DFT results

1. HgPbSTe (#25): SOGGA theoretical band-gap energy 0.63 eV
2. Sn3Ir2Sc3 (#189): AM05 theoretical band-gap energy 0.00 eV
3. LuSi (Cmcm), on the lattice of ScSi: r2SCAN meta-GGA theoretical band-gap energy 0.00 eV; vs measured: unstrained LuSi (Cmcm): band gap 0 eV (metallic, no gap)
4. PdPtZr2 (#65), in the Ti2PtPd lattice: HISS theoretical band-gap energy 0.00 eV
5. ZnCd5MgTe7 (#160): HSE06 hybrid DFT theoretical band-gap energy 1.67 eV
6. Zn2SnCdTe4 (#12): r2SCAN meta-GGA theoretical band-gap energy 0.00 eV
7. Al2NP (#156): HSE06 hybrid DFT theoretical band-gap energy 0.28 eV
8. RuHf2Mg3 (#123): HSE06 hybrid DFT theoretical band-gap energy 0.00 eV
9. scheelite-type VYO4: SCAN theoretical band-gap energy 3.16 eV; vs measured: VYO4 (I41/amd): band gap 3.8 eV
10. K3BAsP (#9): HSE06 hybrid DFT theoretical band-gap energy 2.24 eV
11. ordered Ba0.5Ca0.5Te (#194): DD-RSH-CAM theoretical band-gap energy 2.37 eV
12. Bi2SO6 (Ccce): DD-RSH-CAM+SOC theoretical band-gap energy 3.91 eV
13. half-Heusler PdTiGe, -0.75% (110) biaxial strain: DFT (PBEsol) theoretical band-gap energy 0.66 eV
14. CrNaCsCl6 (#149), in the CsNaMoCl6 lattice: HSE12s theoretical band-gap energy 0.00 eV
15. GeSi3 (Cc), +3% uniaxial strain along [100], other dimensions held: DFT (PBEsol) theoretical band-gap energy 0.00 eV
16. Be4CdS2Se3 (#44), uniaxial strain ε = -1.5% along [010]: r²SCAN+D4 theoretical band-gap energy 2.57 eV